First-principles data

We ran r²SCAN on Cd2Hg2ZnSe5 (Cm) (+1.5% biaxial strain in the (001) plane, other dimensions held) (remark: without LO-TO splitting) and found that its ω_max(Γ) is 196 1/cm. We ran PBEsol on aluminum thiophosphate (AlPS4) (I-4, tetragonal) (+0.5% equibiaxial strain in (001)) and found that its calculated direct gap E_g,dir is 2.429 eV. We ran r²SCAN on Ni3PdGa8 intermetallic (Pm-3m, cubic) (remark: doubtful) and found that its N(E) within ~0.4 eV of E_F is 0.340 states/eV per atom. When Al2NiAu2Zr3Mg (Amm2, orthorhombic) (with the lattice vectors of MgZr3Ir2NiAl2) is calculated with r2SCAN+SOC, the N(E) within ~0.2 eV of E_F is 0.498 states/eV per atom.